First-principles data

We ran PET-OMat-S (machine-learned potential) on Mn2Co21B6 (Fm-3m, cubic) and found that its ΔE_f is -0.2 eV atom⁻¹. When Y2SnC (P63/mmc) is calculated with DFT-PBEsol, the ΔE_f is -0.6 eV atom⁻¹. When Co4PdAl5 (P4/mmm) is calculated with BEEF-vdW (remark: doubtful: it includes the strain energy of another functional's geometry), the ΔE_f is -0.6 eV atom⁻¹. We ran DFT-r2SCAN on zinc oxide (ZnO) (I4cm, tetragonal) and found that its ΔE_f is -1.5 eV atom⁻¹. In experiments on ZnO (wurtzite, P63mc), the formation enthalpy is -83.17 kcal/mol. We ran PET-OMat-S (machine-learned potential) on RuRh8 (I4/mmm) and found that its ΔE_f is 0.0 eV atom⁻¹. We ran DFT (LDA) on TiMo2 (P-3m1, trigonal) (remark: doubtful: it includes the strain energy of another functional's geometry) and found that its ΔE_f is -0.1 eV atom⁻¹. We ran r2SCAN+SOC on Ta5Ti3C8 (R3m, rhombohedral) (remark: doubtful: it includes the strain energy of another functional's geometry) and found that its ΔE_f is -0.9 eV atom⁻¹. We ran DFT-r2SCAN on ordered InCl0.6I0.4 (C2/m, monoclinic) and found that its ΔE_f is -0.8 eV atom⁻¹. We ran DFT-r2SCAN on BaCaMgMoO6 (F-43m, cubic) and found that its ΔE_f is -2.9 eV atom⁻¹. When ordered Hf0.5Ti0.5Ni (P21/m, monoclinic) is calculated with r2SCAN+rVV10, the ΔE_f is -0.5 eV atom⁻¹. We ran DFT-PBEsol on TiTaWRu (P4mm, tetragonal) and found that its ΔE_f is -0.3 eV atom⁻¹. We ran DFT-PBEsol on Zr4Fe2Pt2Sb3As (C2) and found that its ΔE_f is -0.8 eV atom⁻¹.